DFT results

r2SCAN meta-GGA gives a BaSrCuO₃(100) slab (C2/m) (BaSrO₂-terminated, with Cu₂O₂ beneath) a sphere-integrated magnetisation of the outermost copper atoms of 0.41 μB.
r2SCAN meta-GGA predicts that a Ruddlesden-Popper Ca₃Ru₂O₇(100) slab (O-terminated, with Ca beneath) has a sphere-integrated magnetisation of the outermost ruthenium atoms of 1.12 μB.
r2SCAN+U gives a cubic RbNiF₃(210) slab (terminated by a half-occupied layer of RbF, with NiF₂ beneath) a sphere-integrated magnetisation of the outermost nickel atoms of 1.65 μB.
r2SCAN+U+rVV10 predicts that a Rb₃Mn₂Cl₇(001) slab (I4/mmm) (Cl-terminated, with Rb beneath) has a sphere-integrated magnetisation of the outermost manganese atoms of 4.43 μB.